Simulation summary

We ran PBE0-D3(BJ)//ωB97X-D3(BJ) on the gas-phase dissociation AlH2(NMe2) → AlH2 + NMe2 (remark: not checked against measurements) and found that its D_0 is 3.84 eV.
When a surface Al atom (bonded to 9 Al, and to Mo of the adsorbate; 0.2 Å below the adsorbate-free surface's top heavy atom) beside intact adsorbed MoO2Cl2 on pristine Al(111) (coverage 0.91 per nm²) is calculated with r²SCAN on r²SCAN+rVV10 geometries (remark: partly dissociated, with a bond stretched by over 18%; at best metastable, as a reacted form is lower), the ground-state q_Bader(Al) is 0.34 e and the Bader atomic charge q(Al) in the core-hole final state, hole charge counted is -1.45 e.
We ran CCSD(T)//ωB97X-D3(BJ) on the gas-phase reaction SiCl3(CH2CH2CH3) + SiH(NH2)3 → SiHCl2(CH2CH2CH3) + SiCl(NH2)3 (second reactant: a molecular model of a hydride on nitride; surface modeled: silicon nitride) (remark: not checked against measurements) and found that its ΔH_r(T = 298 K) is -17.5 kJ/mol.
We ran PBE0-D3(BJ)//ωB97X-D3(BJ) on the gas-phase dissociative electron attachment e⁻ + BCl2(Me-amd) → BCl(Me-amd) + Cl⁻ (Me-amd: N,N'-dimethylacetamidinato) (remark: not checked against measurements) and found that its 0 K thermochemical threshold energy is 0.87 eV.